Calculated properties

Formula  Symmetry  Functional  Result
Cr3CaK4F12  R-3  r2SCAN+rVV10  net magnetization 0.60 μ_B/atom
Rh3Co2(01-12)  P-3m1  r²SCAN  vacuum work function 4.91 eV